DFT results

r²SCAN gives a (112̄0)-oriented surface of Si₂GeSn in P3m1 (H-terminated 4.1 Å slab) a nucleus-to-nucleus film thickness excluding hydrogen atoms of 2.098 Å and a shortest distance between non-H atoms of 2.350 Å.
PBEsol predicts that a (111)-oriented surface of Ge (H-terminated 13.1 Å slab) has a nucleus-to-nucleus film thickness excluding hydrogen atoms of 10.56 Å and a shortest distance between non-H atoms of 2.450 Å.
r²SCAN gives the (110) surface of zinc-blende SiGe in F-43m (15.9 Å film, hydrogen-capped) a nucleus-to-nucleus film thickness excluding hydrogen atoms of 13.65 Å and a shortest distance between non-H atoms of 2.383 Å.
PBE gives a (100)-oriented surface of SnSi₂Ge₃ in Pmn2₁ (H-terminated 4.1 Å slab) a nucleus-to-nucleus film thickness excluding hydrogen atoms of 2.426 Å and a shortest distance between non-H atoms of 2.353 Å.
PBE predicts that the (11-20) surface of SnSi3 in P3m1 (6.1 Å film, hydrogen-capped) has a nucleus-to-nucleus film thickness excluding hydrogen atoms of 4.250 Å and a shortest distance between non-H atoms of 2.367 Å.
PBEsol predicts that a (112̄0)-oriented surface of Ge₂Sn in P3̄m1 (H-terminated 4.2 Å slab) has a nucleus-to-nucleus film thickness excluding hydrogen atoms of 2.200 Å and a shortest distance between non-H atoms of 2.435 Å.
PBEsol predicts that a (110)-oriented surface of C in Fd3̄m (H-terminated 15.1 Å slab) has a nucleus-to-nucleus film thickness excluding hydrogen atoms of 13.79 Å and a shortest distance between non-H atoms of 1.517 Å.
PBEsol gives a (0001)-oriented surface of hexagonal diamond Sn (H-terminated 15.1 Å slab) a nucleus-to-nucleus film thickness excluding hydrogen atoms of 12.19 Å and a shortest distance between non-H atoms of 2.807 Å.
LDA predicts that the (100) surface of SiSn in Pmma (4.1 Å film, hydrogen-capped) has a nucleus-to-nucleus film thickness excluding hydrogen atoms of 2.106 Å and a shortest distance between non-H atoms of 2.313 Å.
PBEsol predicts that the (11-20) surface of Si3Ge2Sn in P3m1 (4.0 Å film, hydrogen-capped) has a nucleus-to-nucleus film thickness excluding hydrogen atoms of 2.195 Å and a shortest distance between non-H atoms of 2.348 Å.
PBEsol predicts that a (112̄0)-oriented surface of GeSi₃ in R3m (H-terminated 3.9 Å slab) has a nucleus-to-nucleus film thickness excluding hydrogen atoms of 1.937 Å and a shortest distance between non-H atoms of 2.339 Å.
PBE predicts that a (112̄0)-oriented surface of SnSiGe₂ in P3m1 (H-terminated 6.2 Å slab) has a nucleus-to-nucleus film thickness excluding hydrogen atoms of 4.320 Å and a shortest distance between non-H atoms of 2.425 Å.
PBE predicts that a (110)-oriented surface of Si-III (H-terminated 9.4 Å slab) has a nucleus-to-nucleus film thickness excluding hydrogen atoms of 9.143 Å and a shortest distance between non-H atoms of 2.317 Å.
PBEsol gives a (100)-oriented surface of Si₃GeSn₂ in I4̄m2 (H-terminated 4.1 Å slab) a nucleus-to-nucleus film thickness excluding hydrogen atoms of 2.263 Å and a shortest distance between non-H atoms of 2.386 Å.
PBEsol gives the (001) surface of SnGeSi in C2/m (5.3 Å film, hydrogen-capped) a nucleus-to-nucleus film thickness excluding hydrogen atoms of 3.860 Å and a shortest distance between non-H atoms of 2.356 Å.
PBEsol gives the (010) surface of SnSi2 in Imm2 (12.3 Å film, hydrogen-capped) a nucleus-to-nucleus film thickness excluding hydrogen atoms of 10.15 Å and a shortest distance between non-H atoms of 2.345 Å.
PBE predicts that a (112̄0)-oriented surface of SnGe₃ in R3m (H-terminated 4.2 Å slab) has a nucleus-to-nucleus film thickness excluding hydrogen atoms of 2.174 Å and a shortest distance between non-H atoms of 2.463 Å.
PBEsol predicts that a (010)-oriented surface of SnSi₅ in Imm2 (H-terminated 5.9 Å slab) has a nucleus-to-nucleus film thickness excluding hydrogen atoms of 4.168 Å and a shortest distance between non-H atoms of 2.339 Å.
r²SCAN gives the (100) surface of GeSi5 in Imm2 (7.8 Å film, hydrogen-capped) a nucleus-to-nucleus film thickness excluding hydrogen atoms of 5.799 Å and a shortest distance between non-H atoms of 2.341 Å.
LDA predicts that a (101̄0)-oriented surface of 4H-SiC (H-terminated 8.0 Å slab) has a nucleus-to-nucleus film thickness excluding hydrogen atoms of 7.048 Å and a shortest distance between non-H atoms of 1.865 Å.
PBE predicts that a (112̄0)-oriented surface of Ge₃Si in R3m (H-terminated 10.0 Å slab) has a nucleus-to-nucleus film thickness excluding hydrogen atoms of 8.033 Å and a shortest distance between non-H atoms of 2.406 Å.
LDA gives a (112̄0)-oriented surface of Sn₂GeSi in R3m (H-terminated 8.4 Å slab) a nucleus-to-nucleus film thickness excluding hydrogen atoms of 6.732 Å and a shortest distance between non-H atoms of 2.403 Å.
PBE gives a (110)-oriented surface of zinc-blende SnGe (H-terminated 6.6 Å slab) a nucleus-to-nucleus film thickness excluding hydrogen atoms of 4.290 Å and a shortest distance between non-H atoms of 2.660 Å.